| Crystal | Space group | Case | Method | Remark | Integrated spin magnetization in the atom's Voronoi volume [electrons] |
|---|---|---|---|---|---|
| ordered Hf₀.₅Zr₀.₅O₂ | #7 | titanium–aluminum defect pair (Ti_Hf–Al_Zr), polar orthorhombic phase, Hf and Zr in alternate (001) planes, charge -2, spin 1/2, about C1 symmetry, nucleus: Zr with 7 O at 2.05 to 2.23 Å, 3.4 Å from the atom with the most spin | PBEsol on HSE06 geometries | - | 0.012 |
| ferroelectric orthorhombic HfO₂ | - | silicon–carbon defect pair (Si_Hf–C_O), charge -1, spin 1/2, on the O site with 4 Hf at a mean 2.18 Å, about C1 symmetry, nucleus: Hf with 6 O at 2.05 to 2.29 Å and 1 C at 2.42 Å, 2.42 Å from the atom with the most spin | r2SCAN on HSE06 geometries | this charge is never the stable one; the electron may be partly the host's own | 0.005 |